Simulation summary

Ba3Lu3H2O6F [C2] was studied in r2SCAN meta-GGA, where its electronic permittivity by r2SCAN equals 3.91. an AlNbO3(10-13) slab [P-6m2] was studied in r2SCAN meta-GGA (remark: may be polar), where its surface energy equals 1.91 J/m². Zr2VRe3 [R-3m] was studied in r2SCAN meta-GGA, where its shear modulus equals 72 GPa and its Young's modulus equals 195 GPa. NiGaSi [F-43m] was studied in r2SCAN meta-GGA, where its volume equals 13.8 Å³ per atom. As measured, LaRh (Cmcm) has a formation enthalpy of -113 kJ/mol (298 K, high temperature calorimetry). LaRh [P6_3/mmc] was studied in r2SCAN meta-GGA, where its energy of formation equals -0.38 eV per atom. Sn(SeO4)2 [P-3] was studied in r2SCAN+rVV10, averaged at 300 K, where its mean hole mass equals 8.44 mₑ. Within PBE0, Lu7YInAl7O24 [P-1] is found to have a net moment of 0.00 μB per atom. MgRh2Si [Fm-3m] was studied in r2SCAN+rVV10, where its volume equals 13.1 Å³ per atom.